Task: estimate the DFT-r2SCAN result for Mg1 Y1 in #221 (same cell size and shape as MgLa).
Answer: electronic DOS in a window of about ±0.2 eV centered on the Fermi energy 1.157 states/eV per atom, average electron speed at the Fermi level 3.652 10⁵ m/s, G_VRH 22.50 GPa, Hill Young's modulus E_H 52.97 GPa, elastic stiffness coefficient c11 42.26 GPa and elastic stiffness coefficient c12 19.91 GPa
Experimentally, unstrained Mg1 Y1 (Pm-3m) has a shear modulus of 26.8 GPa (Voigt average from measured stiffnesses), a C11 of 53.3 GPa and a C12 of 36.4 GPa.

Task: estimate the MACE-MPA-0 (machine-learned potential) result for P1 Pd2 Sn1 Sr1 in #107 ((001) biaxial strain, ε = -1.2%).
Answer: mean atomic volume 21.0 Å3/atom

Task: estimate the DFT-r2SCAN result for Cu3 Ni3 Ti2 in #155.
Answer: electronic DOS in a window of about ±0.2 eV centered on the Fermi energy 0.480 states/eV per atom

Q: What does rVV10 give for Mo1 Se8 Ti2 V1 in #8?
A: The electronic DOS in a window of about ±0.4 eV centered on the Fermi energy is 0.587 states/eV per atom, the spin polarization ratio near the Fermi energy is 20.90 % and the maximum spin magnetic moment on a single atom is 0.928 μ_B.

Q: What does DFT-r2SCAN give for Pd3 Pt3 Zn2 in #47?
A: The electronic DOS in a window of about ±0.2 eV centered on the Fermi energy is 0.954 states/eV per atom.

Q: What does DFT-r2SCAN give for As2 Au1 Ba2 Li1 in #187?
A: The lowest ω_opt(Γ) (< 0 if imaginary) is 63.93 cm-1.

Task: estimate the SOGGA result for B4 Ta3 W1 in #6 (remark: doubtful: it includes the strain energy of another functional's geometry).
Answer: total energy with respect to the Cm-ordered phase -0.163 meV atom⁻¹

Task: estimate the HSE06+D3(BJ) result for C14H20MnN2O10 in #2.
Answer: computed band gap 3.97 eV

Q: What does DFT-HSE06 give for Cu2 Ge1 Lu1 P1 in #107?
A: The computed band gap is 0.00 eV.

Q: What does DFT-HSE06 give for NbPt2Co in P4/mmm?
A: The ΔH_f is -0.35 eV/atom.

Task: estimate the SCAN result for B3 Cr2 in #63 (sheared by +3.6% between the [100] and [001] axes).
Answer: electronic DOS in a window of about ±0.2 eV centered on the Fermi energy 0.558 states/eV per atom

Q: What does DFT-r2SCAN give for Cd1 Fe2 Ti1 in #123 (remark: doubtful)?
A: The total magnetic moment per atom is 0.94 μ_B/atom.